Calculated properties

a free-standing (001) film of 6 cation layers cut from monoclinic (P21/c) ZrO2, 2×1 cell, bare, doped with 1 Nb for Zr and 1 N for O per 54 Å² cell, dopants in the second cation layer by PBEsol on r²SCAN+rVV10 geometries (remark: not checked against measurements) => Nb incorporation energy from monoclinic NbON with monoclinic ZrO2 formed 0.479 eV per Nb, ΔE_vac(doped) − ΔE_vac(undoped) with ΔE_vac taken as dopant-side face minus far face 0.14 eV